Q: What does r²SCAN give for rubidium potassium lithium selenide (RbKLi<sub>2</sub>Se<sub>2</sub>) (space group P4mm)?
A: The mean electron mass is 0.30 m_e.

Task: estimate the r²SCAN result for the Li-Sr-Ca-Bi compound Li<sub>2</sub>SrCaBi<sub>2</sub> (space group P-3m1).
Answer: mean electron mass 0.38 m_e

Q: What does GGA-PBEsol give for Ba<sub>4</sub>SeTe<sub>3</sub> (space group Pmmm) (remark: doubtful)?
A: The mean electron mass is 0.36 m_e.

Q: What does GGA-PBEsol give for ZrAuGa (space group F-43m)?
A: The mean electron mass is 0.36 m_e.

Task: estimate the LDA result for Rb<sub>2</sub>Cu<sub>2</sub>TeSe (space group Amm2).
Answer: mean electron mass 0.29 m_e

Task: estimate the r²SCAN result for SrZrO<sub>2</sub>S (space group P4mm).
Answer: mean electron mass 0.52 m_e

Q: What does r2SCAN+SOC give for zinc carbide (Zn<sub>2</sub>C<sub>3</sub>) (space group C2/m)?
A: The mean electron mass is 0.86 m_e.

Q: What does r²SCAN give for CuAg2Al3O6 (space group C2/m)?
A: The mean electron mass is 0.58 m_e.

Q: What does GGA-PBEsol give for cesium rhodium selenide (CsRhSe<sub>2</sub>) (space group R3m)?
A: The mean electron mass is 0.37 m_e.

Task: estimate the GGA-PBEsol result for Ag2ScGaSSe3 (space group P1) (remark: doubtful).
Answer: mean electron mass 0.31 m_e

Task: estimate the TASK result for hafnium zirconium selenide (HfZr<sub>4</sub>Se<sub>10</sub>) (space group P-3m1).
Answer: mean electron mass 0.59 m_e

Task: estimate the r²SCAN result for KBeP (space group P-6m2).
Answer: mean electron mass 0.52 m_e

Task: estimate the rVV10 result for Ba<sub>2</sub>TlSbO<sub>6</sub> (space group I4/m).
Answer: mean electron mass 0.40 m_e

Q: What does AM05 give for SnSi<sub>4</sub>O<sub>9</sub> (space group C2) (remark: doubtful)?
A: The mean electron mass is 1.57 m_e.

Q: What does TASK give for Rb<sub>2</sub>Sb<sub>2</sub>STe<sub>2</sub>Se (space group P1)?
A: The mean electron mass is 0.59 m_e.

Task: estimate the TASK result for Ca<sub>4</sub>N<sub>2</sub>HI (space group R-3m).
Answer: mean electron mass 0.75 m_e

Q: What does HSE give for Ba<sub>2</sub>AgO<sub>2</sub>F (space group R-3m)?
A: The mean electron mass is 0.86 m_e.

Task: estimate the EV93 result for barium strontium oxide (Ba<sub>2</sub>SrO<sub>3</sub>) (space group P-3m1).
Answer: mean electron mass 0.56 m_e

Q: What does r²SCAN give for yttrium tungsten selenide (Y<sub>2</sub>W<sub>2</sub>Se<sub>9</sub>) (space group P-1)?
A: The mean electron mass is 1.14 m_e.

Task: estimate the EV93 result for Fr<sub>3</sub>CsBr<sub>4</sub>Cl<sub>4</sub> (space group Amm2).
Answer: mean electron mass 1.56 m_e

Q: What does mBJ give for barium molybdate (space group I4<sub>1</sub>/amd)?
A: The mean electron mass is 1.93 m_e.

Task: estimate the LDA result for CaBi<sub>2</sub>SO<sub>3</sub> (space group Cm).
Answer: mean electron mass 0.38 m_e

Task: estimate the GGA-PBEsol result for CaTl2SiSe4 (space group I-42m).
Answer: mean electron mass 0.44 m_e

Q: What does GGA-PBEsol give for yttrium rhodium hydride (YRhH<sub>6</sub>) (space group R-3m)?
A: The mean electron mass is 0.51 m_e.